Br3F [Cmc21] by r2SCAN+D3(BJ) -> ΔHf -0.50 eV/atom
tetragonal barium cobalt gold nitride Ba2CoAuN [P4/mmm], ε_biax = -0.5% in the (001) plane by r2SCAN -> strain perpendicular to the (001) plane 0.113 %
orthorhombic titanium vanadium germanide TiVGe2 [Pmm2], (100) plane strained biaxially by +3%, remaining dimensions unchanged by PET-OMAD-S (machine-learned potential) -> energy relative to the unstrained structure 25.97 meV per atom, mean in-plane stress (negative in compression) 8.984 GPa
tetragonal cobalt aluminum silicide Co3Al2Si [P4/mmm], spin-paired calculation by PBEsol+SOC -> DOS near EF (about ±0.4 eV) 0.610 states/eV per atom, energy difference ΔE relative to the calculation started from ferromagnetic (FM) order 10.95 meV per Co atom
tetragonal intermetallic BaMgAl3 [I-4m2] by SevenNet-0 (machine-learned potential) -> softest optical mode frequency at q = 0 (negative if unstable) 75.52 cm^-1
Pt6ZnSb [P4/mmm] by LDA -> DOS near EF (about ±0.2 eV) 0.547 states/eV per atom
trigonal barium strontium mercury phosphide BaSrHg2P2 [P-3m1] by LDA -> ΔHf -0.65 eV/atom
MgGe2Sn2O5 [Cm] by PBEsol -> volume per atom 16.1 Å³/atom
orthorhombic ordered Ir2Si0.5Ge0.5 [Pmn2_1] by r2SCAN -> DOS near EF (about ±0.4 eV) 0.486 states/eV per atom
orthorhombic intermetallic Gd2YMn4Sn4 [Immm] by PET-OMat-S (machine-learned potential) (remark: not the ground state) -> softest optical mode frequency at q = 0 (negative if unstable) 19.36 cm^-1
rhombohedral scandium indium aluminum nitride Sc3In2Al2N7 [R3m] by r2SCANh+SOC -> calculated energy gap 1.99 eV
MgHf2Pt4Zn [R-3m] by MACE-MPA-0 (machine-learned potential) -> second-order elastic constant C11 147.7 GPa, second-order elastic constant C12 200.0 GPa, second-order elastic constant C13 117.2 GPa, second-order elastic constant C33 238.2 GPa, second-order elastic constant C44 -73.75 GPa
orthorhombic lead germanide PbGe11 [C222] by r2SCAN -> ρ_calc 5.763 g/cc, average distance from each atom to its closest neighbor 2.484 Å, a-axis lattice constant 5.782 Å, b lattice parameter 17.34 Å, length of lattice vector c 5.782 Å, mean distance d_avg of the 4 nearest atoms from the Pb site 2.653 Å
orthorhombic SnGe2SiO8 [Cmmm] by rigid-ion Morse (force field) (remark: without LO-TO splitting) -> highest phonon wavenumber at q = 0 (without LO–TO splitting) 969 cm^-1
Nb2RuIrO8 [Imm2] by r2SCAN -> volume per atom 11.3 Å³/atom
rhombohedral calcium titanium fluoride CaTiF6 [R-3] by LC-ωPBE -> calculated Eg (direct) 12.91 eV, median energy of optical transitions 19.38 eV
rhombohedral cesium rhodium sulfide CsRhS2 [R3m] by PBEsol -> Debye temperature from elastic constants 302.6 K
hexagonal Sr2Au2PAs [P-6m2], +2.4% strain applied along the [11-20] axis by GAM -> volume per atom 25.7 Å³/atom
tetragonal Sc4AsTe4 [I4/m] by PET-OMat-S (machine-learned potential) -> volume per atom 27.0 Å³/atom
tetragonal thallium copper gold iodide Tl2CuAuI6 [I4/mmm], at the lattice parameters of Cs2CuAuI6 by HSE06 -> average distance from each atom to its closest neighbor 2.911 Å, mean distance d_avg of the 12 nearest atoms from the Tl site 4.268 Å
Cr4Al23 [P63/mmc] by r2SCAN -> DOS near EF (about ±0.4 eV) 0.464 states/eV per atom
rhombohedral Hg3MgSTe3 [R3m] by PBE0-1/3 -> calculated Eg (direct) 1.200 eV
cubic intermetallic TiIrCoAl [F-43m] by HSE06 -> calculated energy gap 0.00 eV
tetragonal intermetallic Hf2FeMg [P4/mmm] by PBEsol+DMFT -> largest paramagnetic-state d-shell local moment at long times 0.351 μ_B, maximum equal-time d-shell moment 1.688 μ_B, quasiparticle mass enhancement 1.193